First-principles data

[r²SCAN+rVV10] distorted, bare (100) slab of cubic TaN, surface Ta atom (bonded to 5 N, and to Cl of the adsorbate; 0.6 Å below the adsorbate-free surface's top heavy atom; one of 2 alike) beside intact adsorbed AlCl3, coverage 0.65 × 10¹⁴ cm⁻² (remark: the thin slab distorts; the surface is metastable, as it has a lower form): min. Ta-N bond distance = 2.21 Å, maximum Ta–N bond length = 2.39 Å, Ta–Cl(ads) bond length = 2.65 Å